Calculated properties

1. copper mercury aluminum telluride (CuHg2AlTe4) in Pmn21, no. 31: DFT-PBEsol heat of formation -0.2 eV atom⁻¹